Computed values

According to r²SCAN+rVV10, GeH4 adsorbed on bare RuAl(110) (coverage 1.00 per nm², reacted: split into GeH2 (on Ru) and 2 × H (on Ru), 2 Ge-H bonds opened) has a shortest adsorbate–surface Ge–Ru distance of 2.48 Å and a shortest adsorbate–surface H–Ru distance of 1.76 Å.
According to vdW-DF2, GeH4 on Ru(0001) with one hcp-hollow O per four surface Ru atoms in a (2×2) arrangement (coverage 0.99 per nm², reacted: split into GeH3 (on Ru) and H (on Ru), 1 Ge-H bond opened) has a shortest adsorbate–surface Ge–Ru distance of 2.57 Å.